DFT results

compound, symmetry, functional, result
RaZnH4, Pnma, r²SCAN shifted to the HSE06 gap, optical absorption edge at 1 μm⁻¹ (direct transitions only) 4.33 eV; calculated blueshift of the absorption onset from the bandgap 0.10 eV; optical absorption edge at 10 μm⁻¹ (direct transitions only) 4.68 eV; direct absorption coefficient at 589 nm 0.00 per μm; photovoltaic efficiency limit of a 0.5 μm film from direct optical transitions 0.0 %
CaRuIrSi2, No. 119, DFT-r2SCAN, avg. Bader vol. (Ca) 12.7 Å³; avg. Bader vol. (Ru) 19.9 Å³; avg. Bader vol. (Ir) 23.8 Å³; avg. Bader vol. (Si) 13.8 Å³
VCrFe2, No. 35, DFT-r2SCAN, plasma frequency 4.07 eV; rms Fermi velocity ⟨v_F²⟩^(1/2) 3.24 ×10⁵ m/s; ρλ 11.3 ×10⁻¹⁶ Ω m²; lowest free-carrier plasma energy 1.58 eV; largest intraband plasma frequency 5.05 eV; ρλ product along the best axis 8.00 ×10⁻¹⁶ Ω m²
Fr3CoF6, No. 2, DFT-HSE06, calculated band gap 4.2 eV
Ca2MgZn2, No. 71, DFT-r2SCAN, avg. Bader vol. (Ca) 16.4 Å³; avg. Bader vol. (Mg) 16.5 Å³; avg. Bader vol. (Zn) 37.7 Å³
LaMnCoP2, No. 119, DFT-r2SCAN, B0 89 GPa
EuRu4P12, No. 204, DFT-r2SCAN, Eu-5d N(EF) per eV per Eu atom 0.040; Eu-4f N(EF) per eV per Eu atom 1.24; Ru-4d N(EF) per eV per Ru atom 0.25; P-3p N(EF) per eV per P atom 0.088
HgScTc2O8, P-3m1, r²SCAN+rVV10, calculated band gap with SOC 0.00 eV
La4Ti5Si4O22, C2/m, r²SCAN+U, ratio of bulk modulus to shear modulus 2.15; longitudinal acoustic velocity 7.19 km s⁻¹; speed of sound (transverse waves) 3.85 km s⁻¹; vm 4.30 km s⁻¹; Debye temperature 556 K; lower limit of lattice thermal conductivity 1.6 W/m·K
CaAg3O(PO4)3, P21/m, DFT-r2SCAN, elastic stiffness C46 -4.1 GPa
Sc2Cd2C, No. 166, DFT-r2SCAN, 450 nm reflectance 62 %; 550 nm reflectance 62 %; 633 nm reflectance 62 %; 650 nm reflectance 62 %
Ba3NbV2O9, Cm, r²SCAN+U, B0 157 GPa
Sc2S3-type lutetium(III) selenide, -, r²SCAN+rVV10, energy offset between the first and second valence bands 0.00 eV
copper(III) fluoride, No. 167, DFT-r2SCAN, average Bader charge of Cu 1.79 e; average Bader charge of F -0.60 e
Cs2CaMgSb2, P-4m2, r²SCAN+rVV10, magnitude of CQ(Ca) 0.945 MHz; Ca NQR frequency ν_NQR (highest line) 0.203 MHz; Vzz at the Mg nucleus 0.77 ×10²¹ V/m²; magnesium electric field gradient (EFG) asymmetry parameter 0.00; magnitude of CQ(Mg) 3.72 MHz; Mg NQR frequency ν_NQR (highest line) 1.12 MHz
ScCuB, No. 63, DFT-r2SCAN, volume per atom 12 Å^3/atom